1. orthorhombic Ta4GaC2 (Cmcm): r²SCAN C11 374 GPa, C12 208 GPa, C13 177 GPa, C22 318 GPa, C23 205 GPa, C33 379 GPa